First-principles data

* orthorhombic Na2Ce2Cl7 [Imm2, no. 44]: r²SCAN+U formation energy -2.4 eV per atom